Simulation summary

an adlayer of atomic O on Al-terminated γ-TiAl(110), 1.37 nm² cell; RPBE//rev-vdW-DF2 (remark: not checked against measurements; the surface itself rearranges; lies above a mixture of thinner and denser layers in rev-vdW-DF2); average formation energy per adsorbate at a coverage of 6.6 nm⁻², relative to gas-phase O₂ -3.93 eV; average formation energy per adsorbate at a coverage of 8.8 nm⁻², relative to gas-phase O₂ -3.94 eV; average formation energy per adsorbate at a coverage of 11.0 nm⁻², relative to gas-phase O₂ -3.97 eV; average formation energy per adsorbate at a coverage of 13.1 nm⁻², relative to gas-phase O₂ -4.01 eV; average formation energy per adsorbate at a coverage of 15.3 nm⁻², relative to gas-phase O₂ -4.02 eV; average formation energy per adsorbate at a coverage of 17.5 nm⁻², relative to gas-phase O₂ -4.04 eV
CH₃C adsorbed on Co(0001), surface cell area 0.85 nm²; RPBE//rev-vdW-DF2 (remark: not checked against measurements; a forced packing, past saturation); ΔE_f per adsorbate at 11.8 nm^-2 vs. CH₄(g) and H₂(g), mean 3.15 eV; ΔE_f per adsorbate at 12.9 nm^-2 vs. CH₄(g) and H₂(g), mean 3.73 eV
Cl adlayer on the Si-terminated Mo₅Si₃(110) surface, surface cell area 1.01 nm²; r2SCAN+rVV10//rev-vdW-DF2 (remark: not checked against measurements; the surface itself rearranges; at best metastable in rev-vdW-DF2); average formation energy per adsorbate at a coverage of 10.9 nm⁻², relative to gas-phase Cl₂ -1.73 eV
NH₂-covered Si-terminated Mo₃Si(110), surface cell area 1.35 nm²; rev-vdW-DF2 (remark: not checked against measurements; the surface itself rearranges; at best metastable in rev-vdW-DF2); ΔE_f per adsorbate at 15.5 nm^-2 vs. NH₃(g) and H₂(g), mean -0.05 eV
adlayer of TaCp on N-terminated ε-TaN(10-11), surface cell area 1.12 nm²; optB88-vdW//rev-vdW-DF2 (remark: not checked against measurements); integral formation energy per adsorbate at 0.9 nm⁻², Ta(s)/CH₄(g)/H₂(g) references 3.89 eV; integral formation energy per adsorbate at 1.8 nm⁻², Ta(s)/CH₄(g)/H₂(g) references 3.85 eV; integral formation energy per adsorbate at 2.7 nm⁻², Ta(s)/CH₄(g)/H₂(g) references 3.90 eV; integral formation energy per adsorbate at 3.6 nm⁻², Ta(s)/CH₄(g)/H₂(g) references 3.93 eV; integral formation energy per adsorbate at 4.5 nm⁻², Ta(s)/CH₄(g)/H₂(g) references 4.54 eV
(CH₃)₃CN-covered Si-terminated TaSi₂(101̄2), surface cell area 2.04 nm²; optB88-vdW//rev-vdW-DF2 (remark: not checked against measurements; lies above a mixture of thinner and denser layers in rev-vdW-DF2); integral formation energy per adsorbate at 3.4 nm⁻² coverage, vs. CH₄(g), NH₃(g) and H₂(g) 1.90 eV
an adlayer of NH2 on Ni/Si-terminated NiSi(010) (axes b < a < c), 1.16 nm² cell; optB88-vdW//rev-vdW-DF2 (remark: not checked against measurements; at best metastable in rev-vdW-DF2; lies above a mixture of thinner and denser layers in rev-vdW-DF2); ΔE_f per adsorbate at 8.7 nm^-2 vs. NH₃(g) and H₂(g), mean -0.64 eV
an adlayer of Al(CH3) on Al/Rh-terminated RhAl(110), 1.01 nm² cell; optB88-vdW//rev-vdW-DF2 (remark: not checked against measurements); integral formation energy per adsorbate at 1.0 nm⁻², Al(s)/CH₄(g)/H₂(g) references -1.03 eV; integral formation energy per adsorbate at 2.0 nm⁻², Al(s)/CH₄(g)/H₂(g) references -1.05 eV; integral formation energy per adsorbate at 4.0 nm⁻², Al(s)/CH₄(g)/H₂(g) references -1.05 eV; integral formation energy per adsorbate at 5.9 nm⁻², Al(s)/CH₄(g)/H₂(g) references -0.98 eV; integral formation energy per adsorbate at 6.9 nm⁻², Al(s)/CH₄(g)/H₂(g) references -0.85 eV; integral formation energy per adsorbate at 7.9 nm⁻², Al(s)/CH₄(g)/H₂(g) references -0.75 eV
adsorbed layer of CH₃O on Si-terminated MnP-type RhSi(011), indexed with b < a < c, surface cell area 1.58 nm²; optB88-vdW//rev-vdW-DF2 (remark: not checked against measurements; the surface itself rearranges); integral formation energy per adsorbate at 6.3 nm⁻² coverage, vs. CH₄(g), H₂O(g) and H₂(g) -0.15 eV; integral formation energy per adsorbate at 7.6 nm⁻² coverage, vs. CH₄(g), H₂O(g) and H₂(g) 0.00 eV; integral formation energy per adsorbate at 8.8 nm⁻² coverage, vs. CH₄(g), H₂O(g) and H₂(g) 0.14 eV; integral formation energy per adsorbate at 10.1 nm⁻² coverage, vs. CH₄(g), H₂O(g) and H₂(g) 0.31 eV
Si-terminated tetragonal WSi₂(112) with an adlayer of O atoms, surface cell area 1.24 nm²; RPBE//rev-vdW-DF2 (remark: not checked against measurements; the surface itself rearranges; may be far too high, as forms that rebuild the surface were set aside); average formation energy per adsorbate at a coverage of 12.1 nm⁻², relative to gas-phase O₂ -3.24 eV; average formation energy per adsorbate at a coverage of 12.9 nm⁻², relative to gas-phase O₂ -3.22 eV; average formation energy per adsorbate at a coverage of 14.5 nm⁻², relative to gas-phase O₂ -3.17 eV; average formation energy per adsorbate at a coverage of 16.1 nm⁻², relative to gas-phase O₂ -3.11 eV
NH₂ adsorbed on Ir(211), surface cell area 1.09 nm²; optB88-vdW//rev-vdW-DF2; ΔE_f per adsorbate at 0.9 nm^-2 vs. NH₃(g) and H₂(g), mean -1.29 eV; ΔE_f per adsorbate at 3.7 nm^-2 vs. NH₃(g) and H₂(g), mean -1.03 eV; ΔE_f per adsorbate at 5.5 nm^-2 vs. NH₃(g) and H₂(g), mean -0.82 eV; ΔE_f per adsorbate at 7.3 nm^-2 vs. NH₃(g) and H₂(g), mean -0.61 eV; ΔE_f per adsorbate at 9.1 nm^-2 vs. NH₃(g) and H₂(g), mean -0.47 eV; ΔE_f per adsorbate at 11.0 nm^-2 vs. NH₃(g) and H₂(g), mean -0.37 eV
an adlayer of OH on Cu(111), 0.9 nm² cell; RPBE//rev-vdW-DF2 (remark: at best metastable in rev-vdW-DF2); ΔE_f per adsorbate at 11.1 nm^-2 vs. H₂O(g) and H₂(g), mean 0.59 eV
an adlayer of CH3O on Pt(111), 1.29 nm² cell; rev-vdW-DF2; integral formation energy per adsorbate at 9.3 nm⁻² coverage, vs. CH₄(g), H₂O(g) and H₂(g) 1.79 eV; integral formation energy per adsorbate at 10.1 nm⁻² coverage, vs. CH₄(g), H₂O(g) and H₂(g) 1.91 eV; integral formation energy per adsorbate at 10.9 nm⁻² coverage, vs. CH₄(g), H₂O(g) and H₂(g) 2.08 eV
an adlayer of atomic Al on Ru(0001), 1.02 nm² cell; optB88-vdW//rev-vdW-DF2 (remark: not checked against measurements; lies above a mixture of thinner and denser layers in rev-vdW-DF2); average formation energy per adsorbate with respect to solid Al, 3.9 adsorbates/nm² -0.97 eV; average formation energy per adsorbate with respect to solid Al, 5.9 adsorbates/nm² -1.12 eV; average formation energy per adsorbate with respect to solid Al, 7.9 adsorbates/nm² -1.11 eV
atomic I adlayer on Si-terminated hexagonal MoSi₂(101̄1), surface cell area 1.07 nm²; r2SCAN+rVV10//rev-vdW-DF2 (remark: not checked against measurements); average formation energy per adsorbate at a coverage of 5.6 nm⁻², relative to gas-phase I2 -1.40 eV
SiF adsorbed on W(110), surface cell area 1.14 nm²; r2SCAN+rVV10//rev-vdW-DF2; integral formation energy per adsorbate at 12.3 nm⁻² coverage, vs. HF(g), SiH₄(g) and H₂(g) -2.51 eV